Simulation summary

According to HSE03, wurtzite Si0.5Ge0.5 [P63mc] has a computed minimum direct energy gap of 0.871 eV. According to MACE-MPA-0 (machine-learned potential), the Ni-Cu-Al compound NiCuAl [P3m1] has a stiffness matrix element C44 of 50.81 GPa, a ν_VRH of 0.335, a polycrystalline longitudinal sound velocity of 5.424 km s⁻¹, a vt (polycrystal) of 2.699 km s⁻¹ and a Debye temperature ΘD from the average sound velocity of 389.2 K. According to GFN1-xTB (tight binding), ordered WS0.5Se1.5 [P3m1] has a volume of 18 Å3/atom. At the PBE level, GeO6Si2 [C2] (remark: doubtful) shows a hole effective mass (harmonic mean over directions) of 3.424 m0.